| Formula | Symmetry | System | Functional | Remark | Isotropic ²⁹Si hyperfine coupling a [MHz] | Axial ²⁹Si hyperfine coupling b (A∥ = a + 2b) [MHz] |
|---|---|---|---|---|---|---|
| β-Si3N4 | P63/m | interstitial Au, charge -2, spin 1/2, about Cs symmetry, nucleus: Si with 5 N at 1.73 to 2.05 Å, 3.58 Å from the atom with the most spin | DD-PBE0 on HSE06 geometries | this charge is never the stable one; the isotropic part lacks core polarization | -11.8 | -2.23 |
| diamond cubic Si | Fd-3m | Pt on Si's site next to interstitial O, charge -1, spin 1/2, about Cs symmetry, nucleus: Si with 4 Si at 2.32 to 2.37 Å, 3.86 Å from the atom with the most spin, mean of 2 alike | r2SCAN on HSE06 geometries | sensitive to the k-mesh; the isotropic part lacks core polarization | -28.3 | -3.06 |
| Si<sub>2</sub>N<sub>2</sub>O | Cmc2<sub>1</sub> | complex formed by a H interstitial defect and a N-on-O antisite defect, charge +1, spin 1/2, about Cs symmetry, nucleus: Si with 4 N at 1.70 to 1.78 Å, 1.78 Å from the atom with the most spin, mean of 2 alike | HSE | the isotropic part lacks core polarization | 27.8 | -0.47 |
| cubic In<sub>2</sub>O<sub>3</sub> | - | complex formed by Si on the In site and N on the O site, charge +3, spin 1/2, on the In site with 6 O at a mean 2.19 Å, about C1 symmetry, nucleus: Si with 4 O at 1.73 to 1.82 Å and 1 N at 1.79 Å, part of the defect, 1.79 Å from the atom with the most spin | PBEsol on HSE06 geometries | the isotropic part lacks core polarization | 23.2 | -0.22 |
| α-quartz SiO<sub>2</sub> | - | C on the O site, charge +1, spin 1/2, about C1 symmetry, nucleus: Si with 3 O at 1.58 to 1.86 Å and 1 C at 1.84 Å, part of the defect, 1.84 Å from the atom with the most spin | DD-PBE0 on HSE06 geometries | this charge is never the stable one; the isotropic part lacks core polarization | 64.4 | -3.04 |
| 4H-SiC | P6<sub>3</sub>mc | Al on the Si site, 4H polytype, charge 0, spin 1/2, on the hexagonal site of Si, about C1 symmetry, nucleus: Si with 4 C at 1.86 to 1.90 Å, 4.83 Å from the atom with the most spin | HSE | the cell is far too small for this state; sensitive to the k-mesh; the isotropic part lacks core polarization | 12.4 | -1.84 |
| zinc-blende SiGe | F-43m | vacancy of Si, an ordered alloy, charge +1, spin 1/2, about C3v symmetry, nucleus: Si with 4 Ge at 2.40 to 2.43 Å, 5.95 Å from the atom with the most spin, mean of 3 alike | DD-PBE0 on HSE06 geometries | sensitive to the k-mesh; the isotropic part lacks core polarization | -9.19 | -3.21 |